formula & case & theory & remark & result \\
\hline
amorphous oxide of Ga and Zn in the atomic ratio 1:2 & O atom (bonded to 1 Ga and 2 Zn; to 1 Ga and 3 Zn without the defect; 3.84 Å from the defect) at interstitial H (charge +1; as a hydroxyl; nearest metals Ga at 2.4 Å, Zn at 2.5 Å, Zn at 2.5 Å, Zn at 2.7 Å and Zn at 2.7 Å) & LAK on r2SCAN geometries & such values missed their lab check; a learned potential made the glass; includes a lasting rearrangement of the glass & ¹⁷O NMR quadrupolar coupling parameter C_Q 3.20 MHz \\
a-Al2O3 surface at a coverage of 7.2 OH/nm² & band of the Al-O stretch of O bonded to two Al and Hf (one mode per cell) at the reacting site after the step O-H* + HfCl4 → O-HfCl3* + HCl, lateral cell size 1.1 nm² & rev-vdW-DF2 & not checked against measurements; one small patch, and a learned potential made the glass; other bonds also changed, which the equation doesn't show; the product may have lower forms & out-of-plane IR intensity per cell 100 km/mol \\
c-boron nitride & strontium-for-boron substitution & DD-RSH-CAM & this charge state isn't settled & nearest-neighbour distance d_NN of Sr (neighbour: N), charge +3 2.04 angstrom; off-center displacement of Sr (charge state +3) 0.01 angstrom; nearest-neighbour distance d_NN of Sr (neighbour: N), charge +2 2.03 angstrom; off-center displacement of Sr (charge state +2) 0.11 angstrom; nearest-neighbour distance d_NN of Sr (neighbour: N), charge +1 1.98 angstrom; off-center displacement of Sr (charge state +1) 0.26 angstrom \\
O vacancy near the interface of orthorhombic Hf0.5Zr0.5O2(100) on amorphous SiO2 & 1.8 Å into the orthorhombic Hf0.5Zr0.5O2 from interface 1, total charge +2, reaction: H in the O vacancy + H on a nearby anion → the vacancy + H2 & HISS + transition-state theory with a kT/h prefactor & one path at one site in one model; may include a change elsewhere in the stack; the reactants have a lower arrangement; not checked against measurements & log10 of the forward rate constant (s⁻¹) from the ZPE-corrected barrier at 125 °C 9.2; log10 of the forward rate constant (s⁻¹) from the ZPE-corrected barrier at 400 °C 11.0 \\